{"formula": "hydroxylated α-cristobalite SiO₂(101) (single silanols, 4.9 OH/nm²)", "case": "band of the Si-O stretch of OH bonded to Ru and Si (mixed with the motion of the slab's own bonds; bend of CH bonded to two C and Ru; one mode per cell) at the reacting site after the step O-H* + Ru(EtCp)(dmpd) → O-Ru(EtCp)* + Hdmpd (dmpd = 2,4-dimethylpentadienyl), slab model with a cell area of 1.6 nm²", "xc": "r2SCAN+rVV10", "remark": "not checked against measurements; the product may have lower forms", "out-of-plane IR intensity per cell [km/mol]": 27}
{"formula": "gas-phase ligand exchange Ru(MeCp)2 + AlH3 → RuH(MeCp) + AlH2(MeCp)", "xc": "transition-state theory with Eckart tunneling on ωB97M-V//ωB97X-D3(BJ)", "remark": "not checked against measurements; in ωB97M-V at 300 °C it's limited by the products' separation, so only an upper bound", "log10 of the ratio of reaction rate to collision rate at 100 °C in the high-pressure limit": -34.2, "log10 of the ratio of reaction rate to collision rate at 200 °C in the high-pressure limit": -26.2, "log10 of the ratio of reaction rate to collision rate at 300 °C in the high-pressure limit": -20.9, "log10 of the ratio of reaction rate to collision rate at 400 °C in the high-pressure limit": -17.2}